First-principles data

## tetragonal ScZr2Al (P4/mmm, tetragonal), N_i[0] defect, 32-atom host supercell
r2SCAN results
density of states within about 0.4 eV of the Fermi level: 0.891 states/eV per atom

## tetragonal CaSi3 (I4/mmm, tetragonal), Sc_Ca defect (17-fold site), 1 out of 16
AM05 results
density of states within about 0.4 eV of the Fermi level: 0.348 states/eV per atom

## orthorhombic TaPd2 (Immm, orthorhombic)
OFR2 results
density of states within about 0.4 eV of the Fermi level: 0.586 states/eV per atom

## triclinic ordered HfPtSe1.5Te2.5 (P1, triclinic), vanadium substitutional on platinum (site 2 of 2), 1 out of 4
r2SCAN results
density of states within about 0.4 eV of the Fermi level: 0.257 states/eV per atom
spin polarisation near the Fermi level: 33.29 %
net spin moment of the cell: 1.269 μB
largest spin moment on one atom: 1.671 μB

## WVS2Se2 (Pm)
r²SCAN+D3(BJ) results
density of states within about 0.4 eV of the Fermi level: 0.184 states/eV per atom
spin polarisation near the Fermi level: -43.82 %
largest spin moment on one atom: 0.971 μB

## tetragonal Sc4RuIr3 (I4/mmm, tetragonal)
HSE06 results
density of states within about 0.4 eV of the Fermi level: 0.247 states/eV per atom

## tetragonal V5Se4 (I4/m, tetragonal), Ag_V defect (12-fold site), 1 out of 15
BEEF-vdW results
density of states within about 0.4 eV of the Fermi level: 0.832 states/eV per atom

## tetragonal Zr2PtPdCu2In2 (P-4m2, tetragonal)
MS1 results
density of states within about 0.4 eV of the Fermi level: 0.398 states/eV per atom

## triclinic ordered Mg0.75Zn0.25Ga (P-1, triclinic), Zn_Ga[0] defect, 32-atom host supercell
HSE06 results
density of states within about 0.4 eV of the Fermi level: 0.294 states/eV per atom

## cubic Ca2BiO4 (Fd-3m, cubic), V_Bi[0] defect, 56-atom host supercell
LDA results
density of states within about 0.4 eV of the Fermi level: 0.234 states/eV per atom

## Y3AlO (Pm-3m), Ta substituting for Y, 1 in 24
PBEsol results
density of states within about 0.4 eV of the Fermi level: 0.549 states/eV per atom

## Fe5Si3 (P63/mcm), W substituting for Fe (15-fold site), 1 in 20
PBEsol results
density of states within about 0.4 eV of the Fermi level: 0.879 states/eV per atom
spin polarisation near the Fermi level: -29.60 %
net spin moment of the cell: 25.84 μB
largest spin moment on one atom: 1.829 μB

## trigonal Zr3Ti3GeSi2 (P31m, trigonal)
HSE06 results
density of states within about 0.4 eV of the Fermi level: 0.477 states/eV per atom

## tetragonal ordered Ba0.25Sr0.75RhCoSn2 (I4mm, tetragonal)
HISS results
density of states within about 0.4 eV of the Fermi level: 0.462 states/eV per atom

## rhombohedral Y8As4PSe3 (R-3m, rhombohedral)
r²SCAN+rVV10 results
density of states within about 0.4 eV of the Fermi level: 0.281 states/eV per atom

## cubic CaCu3O4 (Pm-3n, cubic)
PBEsol results
density of states within about 0.4 eV of the Fermi level: 0.399 states/eV per atom

## BaCa2Au2 (Cmc21)
BEEF-vdW results
density of states within about 0.4 eV of the Fermi level: 0.725 states/eV per atom

## hexagonal W2Ru3Ir3 (P-6m2, hexagonal), Hf_W defect (site 1 of 2), 1 out of 6
HISS results
density of states within about 0.4 eV of the Fermi level: 0.311 states/eV per atom

## hexagonal SrRuGe3 (P63/mmc, hexagonal), (11-20) facet, film 12.3 angstroms in thickness
HSE12 results
density of states within about 0.4 eV of the Fermi level: 0.294 states/eV per atom

## tetragonal CaRuFeP2 (I-4m2, tetragonal), V_P[0] defect, 25-atom host supercell
BLYP results
density of states within about 0.4 eV of the Fermi level: 0.591 states/eV per atom
spin polarisation near the Fermi level: -15.50 %
net spin moment of the cell: 2.35 μB
largest spin moment on one atom: 1.211 μB

## Y6GaTe5 (C2/m), neutral Y vacancy (site 1 of 2), 36-atom cell
r²SCAN+SOC results
density of states within about 0.4 eV of the Fermi level: 0.362 states/eV per atom

## Ni2CuAl4 (C2/m), Fe substituting for Ni (site 2 of 2), 25% Fe
vdW-DF3-opt2 results
remark: doubtful
density of states within about 0.4 eV of the Fermi level: 0.345 states/eV per atom

## cubic Pt7Cu (Fm-3m, cubic), Rh_Cu defect, 1 out of 4
PBEsol results
remark: doubtful
density of states within about 0.4 eV of the Fermi level: 1.295 states/eV per atom

## TaW3S8 (Imm2), As substituting for S (site 4 of 4), 1 in 16
rev-vdW-DF2 results
density of states within about 0.4 eV of the Fermi level: 0.279 states/eV per atom

## cubic YScAuAg (F-43m, cubic), Sc_Au[0] defect, 32-atom host supercell
r2SCAN results
density of states within about 0.4 eV of the Fermi level: 0.845 states/eV per atom

## CaAuGa6 (P4/mmm), Cd substituting for Au, 1 in 4
LDA results
density of states within about 0.4 eV of the Fermi level: 0.288 states/eV per atom

## MgRhZn (I4mm)
LDA results
density of states within about 0.4 eV of the Fermi level: 0.301 states/eV per atom

## monoclinic La6PtSe5 (C2/m, monoclinic)
vdW-DF3-opt1 results
density of states within about 0.4 eV of the Fermi level: 0.601 states/eV per atom

## orthorhombic Cu7Si (Immm, orthorhombic)
r²SCAN+rVV10 results
density of states within about 0.4 eV of the Fermi level: 0.266 states/eV per atom

## Ti5Si3 (P63/mcm)
HSE12 results
density of states within about 0.4 eV of the Fermi level: 0.346 states/eV per atom

## trigonal MgRh3In2 (P-3m1, trigonal), Zn_In defect, 1 out of 12
HSE06 results
density of states within about 0.4 eV of the Fermi level: 0.249 states/eV per atom

## Sc4Ag2MgCu (Amm2)
PBEsol results
density of states within about 0.4 eV of the Fermi level: 0.948 states/eV per atom